Simulation summary

clean GaN(10-10), reaction N2H4(g) → N2H3* + H* (dissociative adsorption; N2H3 goes to the Ga atom and H to the N atom) at two top atoms that face each other across a trough (bare Ga and bare N), 1.32 nm² cell / ωB97M-V//r2SCAN+rVV10 (remark: not checked against measurements) / adsorption energy before reaction (negative if bound) -2.11 eV / reaction energy (from the separated reactants to the product) -2.66 eV
alpha-Al2O3 in R-3c, vanadium (V, which isn't a vacancy) on Al's site, charge +1, spin 1/2, about C1 symmetry, nucleus: Al with 6 O at 1.83 to 2.00 Å, 2.83 Å from the atom with the most spin / HSE06 (remark: the sign means little, as η is near 1) / quadrupole coupling eQVzz/h of ²⁷Al -2.06 MHz / field-gradient asymmetry η 0.98
reaction Ru(chd)(CO)3* → Ru(chd)(CO)2* + CO* on Ru(10-15) precovered with 5.9 CO per nm², 1.69 nm² cell, chd: 1,3-cyclohexadiene / harmonic transition-state theory on optB88-vdW//rev-vdW-DF2 (remark: the same calculation in rev-vdW-DF2 missed its lab check on clean surfaces' barriers; any barrier to entering the layer is left out; may be too fast, as any rise to the separated fragments isn't counted) / log10 of the reaction probability per collision from the gas (300 °C, if the layer doesn't block it) 0.0
monoclinic zirconia in P2_1/c, defect pair of H at an interstitial site and Zr-site Sc (H_i–Sc_Zr), ground-state structure at each charge state q / HSE06 (remark: the pair may not be bound; not checked against measurements) / lowest principal value of the elastic dipole (positive if it expands the crystal) (charge -2, Fermi level at the valence band top) -3.5 eV / middle principal value of the elastic dipole (positive if it expands the crystal) (charge -2, Fermi level at the valence band top) 1.9 eV / highest principal value of the elastic dipole (positive if it expands the crystal) (charge -2, Fermi level at the valence band top) 11.2 eV
amorphous In-Ga-Zn-O (In:Ga:Zn = 1:4:1), O atom (bonded to 3 Ga; 3.58 Å from the defect) at interstitial H (charge -1; as a hydroxyl; nearest metals Ga at 2.5 Å, Zn at 2.7 Å, In at 2.7 Å, Ga at 3.0 Å and In at 3.0 Å) / r²SCAN (remark: such values missed their lab check; a learned potential made the glass; it may ionize in a larger cell; metals trap two of the electrons, and in HSE06 such forms are almost never as stable as charge +1; includes a lasting rearrangement of the glass) / quadrupole coupling C_Q of ¹⁷O 5.80 MHz / field-gradient asymmetry η 0.43
hydroxylated α-cristobalite SiO2(101) (single silanols, 4.9 OH/nm²), band of the O-H stretch of weakly hydrogen-bonded OH bonded to Si (the lower in wavenumber of 2 such; one mode per cell) at the reacting site before the step Hf-O-H* + AlMe3 → Hf-O-AlMe2* + CH4 (earlier: HfCl4 binds at O-H and loses Cl as HCl, then H2O replaces the grafted group's Cl with OH, releasing HCl (three times)), supercell cross-section 1.6 nm² / PBEsol (remark: not checked against measurements; rough, from few k-points) / infrared intensity (per cell, summed over both in-plane directions) 520 km/mol
hydroxylated hexagonal La2O3(0001) (10.0 OH/nm²), Si atom (in Cl2HSi; bonded to H and 2 Cl, and to O of the surface) of reacted SiHCl3 (split into Cl2HSi (on O) and Cl (on La)), adsorption density 0.83 nm⁻² / r2SCAN ΔSCF on r2SCAN+rVV10 geometries (remark: not checked against measurements; one of several forms of this termination; the surface is metastable, as it has a lower form; other products may be lower) / initial-state part of the Si 2p3/2 shift (relative to Si bonded to H and 3 Cl in gaseous SiHCl3) -2.11 eV
Mo(110) (clean surface), C atom (bonded to 2 H, N and C; one of 2 alike) of intact adsorbed HNEt2, adsorption density 0.89 nm⁻² / r2SCAN ΔSCF on r2SCAN+rVV10 geometries (remark: not checked against measurements) / core-level C 1s binding-energy shift (relative to C bonded to 2 H, N and C in gaseous HNEt2, after adding the adsorbate-free surface's work function) -0.56 eV / initial-state part of the C 1s shift (relative to C bonded to 2 H, N and C in gaseous HNEt2, after adding the adsorbate-free surface's work function) 1.75 eV / final-state (screening) part of the C 1s shift (relative to C bonded to 2 H, N and C in gaseous HNEt2, after adding the adsorbate-free surface's work function) -2.31 eV
aminated monoclinic HfO2(001) with 3.8 × 10¹⁴ cm⁻² bridging NH2 and 3.8 × 10¹⁴ cm⁻² bridging OH, surface O atom (bonded to H and 2 Hf; donating an H bond to O; 0.4 Å below the adsorbate-free surface's top heavy atom) beside reacted hexafluorobutadiene (split into C4F5 (on O) and F (on Hf)), adsorption density 0.95 nm⁻² / r2SCAN on r2SCAN+rVV10 geometries (remark: the surface is metastable, as it has a lower form; other products may be lower) / Bader charge of O (ground state) -1.34 e / Bader charge of O (with the core hole, counting its charge) -0.82 e
reaction Co(Me-amd)* + H* → Co* + HMe-amd* on Co/Si-terminated CoSi2(110), HMe-amd: N,N'-dimethylacetamidine, Me-amd: N,N'-dimethylacetamidinate / harmonic transition-state theory on optB88-vdW//rev-vdW-DF2 (remark: the same calculation in rev-vdW-DF2 missed its lab check on barriers) / log10 of the forward rate constant in s⁻¹ (200 °C, per site at unit coverages) 1.6 / log10 of the forward rate constant in s⁻¹ (300 °C, per site at unit coverages) 3.6 / log10 of the forward rate constant in s⁻¹ (400 °C, per site at unit coverages) 5.0 / log10 of the backward rate constant in s⁻¹ (300 °C, per site at unit coverages) 2.6
solid Pd(C7H5O2)2 (C7H5O2 has SMILES O=c1cccccc1[O-]), P21/c phase, molecular solid, 4 formula units in each primitive cell / rev-vdW-DF2 (remark: this method missed its lab check on differences between like compounds; melting and decomposition are ignored; this method overstates metal-organics' vapor pressures, on average over tenfold; this functional's sublimation energies depend on the pseudopotentials) / log10 of the vapor pressure in Pa (25 °C) -9.3 / log10 of the vapor pressure in Pa (225 °C) 1.0 / log10 of the vapor pressure in Pa (275 °C) 2.3 / log10 of the vapor pressure in Pa (325 °C) 3.5 / sublimation temperature at a vapor pressure of 1 Torr 540 K
the reaction Si(CH3)(CHCH2)* → SiCH3* + CH2CH* on Al/Cu-terminated θ-CuAl2(101) / harmonic transition-state theory on optB88-vdW//rev-vdW-DF2 (remark: the same calculation in rev-vdW-DF2 missed its lab check on barriers; the surface itself rearranges) / log10 of the forward rate constant in s⁻¹ (200 °C) 6.3 / log10 of the forward rate constant in s⁻¹ (300 °C) 7.6 / log10 of the forward rate constant in s⁻¹ (400 °C) 8.5 / log10 of the backward rate constant in s⁻¹ (300 °C, per site at unit coverages) 6.4
amorphous InGaZnO4 with 6.9 OH/nm², band of the skeletal bend at Al bonded to two Cl and two O (mixed with the In-O stretch of OH bonded to Al and In; one mode per cell) at the reacting site before the step O-H* + O-AlCl2* → (O)2AlCl* + HCl (earlier: AlCl3 monomer binds at O-H and loses Cl as HCl), supercell cross-section 1.2 nm² / rev-vdW-DF2 (remark: such values missed their lab check in r2SCAN+rVV10; one small patch, and a learned potential made the glass; other bonds also changed, which the equation doesn't show; less sure, as it couples to atoms that were held) / harmonic wavenumber 433 cm-1
Ir(111), with a quarter layer of O in fcc hollows (2×2), band of the symmetric C-H stretch of CH3 bonded to Pt (3 modes per cell) at the reacting site after the step Pt(MeCp)Me3 → C9H15Pt* + H* (Pt(MeCp)Me3 dissociates at a C-H bond of the ring's methyl), 1.0 nm² cell / rev-vdW-DF2 (remark: not checked against measurements; the product may have lower forms) / infrared intensity (per cell, field normal to the surface) 22 km/mol
breaking of the Ge-Si bond in a cluster model of SiGe, Ge(SiH3)(OH)F-SiH3, on reaction with OH⁻ in the aqueous phase, 3 added explicit waters, c(etchant) = 1 mol/L, along the associative path / ωB97M-V/C-PCM//B3LYP-D4 (remark: this method missed its lab check; ωB97M-V's barriers for Ge and SiGe are far above those from measured etch rates) / Gibbs energy barrier at 25 °C (largest rise from the reactants or any minimum reached first) 86.8 kJ/mol / log10 of the Eyring rate per bond in s⁻¹ (25 °C, 1 mol/L of etchant) -2.4
ordered Hf0.5Zr0.5O2 in Pc, defect pair of Hf-site Si and Hf-site Mg (Si_Hf–Mg_Hf), polar orthorhombic phase, Hf and Zr in alternate (001) planes, charge -1, spin 1/2, about C1 symmetry, nucleus: O with 1 Hf at 2.04 Å, 1 Zr at 2.15 Å and 1 O at 2.34 Å, with the most spin / r2SCAN on HSE06 geometries (remark: this charge is never the stable one) / quadrupole coupling eQVzz/h of ¹⁷O -11.2 MHz / net spin on the atom (in its Voronoi cell) 0.689 electrons
non-crystalline In-Ga oxide of metal composition In:Ga = 1:1, In atom (neighbours O at 2.05, 2.10, 2.14 and 2.35 Å; H at 1.80 Å; nearest metal Ga at 3.15 Å; 1.8 Å from the defect) at interstitial H (charge -1; as H on metal; nearest metals In at 1.8 Å, In at 2.0 Å, Ga at 3.1 Å, Ga at 3.5 Å and Ga at 3.7 Å) / HSE06 on r2SCAN geometries (remark: such values missed their lab check, which had only other elements; a learned potential made the glass; usually not the lowest form at this charge) / quadrupole coupling C_Q of ¹¹⁵In 191 MHz / field-gradient asymmetry η 0.43
the first transition state in the aqueous cleavage of the Si-Si bond of Si(OH)3-SiH2CH3 (a cluster model of carbon-doped silicon) by HF2⁻, 3 further explicit waters, etchant at 1 mol/L, associative path; at this point: Si-F forms and H transfer / ωB97M-V/SMD//B3LYP-D4 / Si-Si Wiberg bond order (bond to the leaving group) 0.90 / intrinsic atomic orbital charge on the central Si 1.51 e / intrinsic atomic orbital charge on the leaving Si 0.57 e / Si-F Wiberg bond order (forming bond) 0.16
Cu diffusion along the Ru(0001)/N-terminated TiN(111) coincidence interface, 16:13 coincidence cell, rotation angle 13.9°, TiN strained by 0.3% and 0.3% / RPBE (remark: the same calculation in r2SCAN missed its lab check; an idealized interface; not relaxed in its magnetic state) / segregation energy from its most stable site in bulk Ru (negative if bound) -0.75 eV
vanadium nitride in P-6m2, Ir diffusing by the vacancy mechanism, occupying the V lattice site, associated with a missing V atom / r²SCAN (remark: not checked against measurements) / solute-vacancy binding energy (positive if they attract) 0.91 eV
the reaction SiH2I2* → SiH2I* + I* on Si-terminated Mo3Si(110) precovered with 3.0 CO per nm², 1.35 nm² cell / RPBE//rev-vdW-DF2 (remark: an adsorbed state may be short-lived) / reverse activation barrier from the separately adsorbed products 0.53 eV
Re6 on θ-TaN(0001) terminated by a full NH layer in place of the next N, minimum-energy piled-up or vertical arrangement / PBEsol (remark: an idealized termination) / shortest Re-Re distance within the cluster 2.35 Å / shortest distance to a surface N atom 2.12 Å / net Bader charge on the cluster 1.41 e / net Hirshfeld spin moment on the cluster 1.1 μB / adhesion energy against the free cluster frozen in this shape (positive if bound) 5.03 eV
AlN(10-10) with each topmost Al capped by one NH2 and each topmost N by one H, etch step *Al + *NH2 + HCl(g) + H2O(g) → *Al-Cl + H2O(g) + NH3(g) (HCl turning NH2 into NH3, with H2O as the proton's relay), supercell cross-section 0.93 nm² / rev-vdW-DF2//r2SCAN+rVV10 (remark: not checked against measurements; a higher saddle may lie on the way; the saddle covers only a later part of the step; the saddle covers only part of the step) / reverse barrier (from the adsorbed products) 0.79 eV
platinum dialuminide in Fm-3m, Ta diffusing by the vacancy mechanism, Al-substitutional, in a pair with V_Al, rich limits at Δμi = 0 or zero vacancy formation energy, whichever is reached first, without other compounds / r²SCAN (remark: this method missed its lab check; diffusion in real samples may be far faster) / activation energy of diffusion with equilibrium vacancies (Pt-rich) 2.34 eV / activation energy of diffusion with equilibrium vacancies (Al-rich) 3.79 eV
non-crystalline In-Ga oxide of metal composition In:Ga = 1:2, mean spectrum of 8 random O atoms, quenched sample no. 2, free of defects, convolved with a 1 eV broadening function, energies calibrated on the observed peak of ZnO / r2SCAN with half a core hole (remark: such values missed their lab check; a learned potential made the glass) / onset of the O K-edge absorption (where the cross-section reaches 0.25 Mb) 531.89 eV / centroid of the O K-edge absorption (over 528 to 548 eV) 539.12 eV / peak energy of the O K-edge absorption (1st of 2 peaks) 535.2 eV / peak energy of the O K-edge absorption (2nd of 2 peaks) 539.8 eV
non-crystalline In-Ga oxide of metal composition In:Ga = 3:1, In atom (bonded to 4 O at 2.00 to 2.17 Å), pristine structure from quench run 5 / r²SCAN (remark: such values missed their lab check, which had only other elements; a learned potential made the glass) / quadrupole coupling C_Q of ¹¹⁵In -309 MHz / field-gradient asymmetry η 0.58
NaCl-type MgO supercell (16 f.u.) with 1 B and 1 Li substituting for Mg, stress-free Cm structure, most stable atomic arrangement found / HSE06 on r2SCAN+rVV10 geometries (remark: not checked against measurements) / calculated band gap 6.15 eV
dimerized Si0.5Ge0.5(100) (2×1) with one Cl adsorbed on every dimer atom, recoil ejection of SiCl from the surface, SiCl pushed outward along the surface normal as a whole, 2 Si-Si and 1 Si-Ge bonds to the substrate, Si 2.10 Å under the highest atom, 1.22 nm² surface cell, 0 K / RPBE on r2SCAN geometries (remark: not checked against measurements) / frozen-atom removal energy (to take neutral SiCl far away with every atom frozen) 5.09 eV
amorphous In-Ga oxide (In:Ga = 1:5), O atom (bonded to 2 Ga; to 3 Ga without the defect; 2.46 Å from the defect) at an O vacancy holding one H (charge -1; as H on metal; the missing O was bonded to 3 Ga; nearest metals Ga at 1.7 Å, Ga at 1.8 Å, Ga at 2.2 Å, In at 3.2 Å and Ga at 3.4 Å) / LAK on r2SCAN geometries (remark: such values missed their lab check; a learned potential made the glass; metals trap two of the electrons, and in HSE06 such forms are almost never as stable as charge +1) / quadrupole coupling C_Q of ¹⁷O -4.69 MHz
tantalum carbide in Fm-3m, Fe diffusing by the vacancy mechanism, occupying the Ta lattice site, associated with a missing Ta atom / RPBE on r2SCAN geometries / magnetic moment of Fe (at the transition state) 1.96 μB
GeSe2 in the amorphous state, one N2 molecule, static, min.-energy site, 1 cell, d(center–nearest atom) = 3.28 Å in pristine glass, min. contact d(N···Se) = 3.33 Å / r2SCAN+rVV10 (remark: a learned potential made the glass) / Bader charge of the molecule -0.06 e / bond length in the molecule 1.113 Å / largest displacement of an atom of the glass 0.19 Å / strain energy of the glass 0.03 eV
CCHCHC* → CHCHC* + C* on the Si-terminated (10-11) facet of hexagonal MoSi2 / harmonic transition-state theory on r2SCAN+rVV10//rev-vdW-DF2 (remark: the same calculation in rev-vdW-DF2 missed its lab check on barriers) / log10 of the forward rate constant in s⁻¹ (200 °C) 0.0 / log10 of the forward rate constant in s⁻¹ (300 °C) 2.4 / log10 of the forward rate constant in s⁻¹ (400 °C) 4.1 / log10 of the backward rate constant in s⁻¹ (300 °C, per site at unit coverages) -0.4